We ran DFT (PBE) on Cr2OSe (P-4m2) (remark: not the ground state) and found that its density of states within about 0.2 eV of the Fermi level is 0.324 states/eV per atom, its mean Fermi velocity is 2.052 10⁵ m/s, its spin polarisation near the Fermi level is 44.38 % and its largest spin moment on one atom is 2.793 μB. When AlGa5N4P2 (#8) ((001) biaxial strain, ε = -2%) is calculated with MACE-MPA-0 (machine-learned potential), the energy relative to the unstrained cell is 5.862 meV/atom and the mean in-plane stress, positive in tension is -3.361 GPa.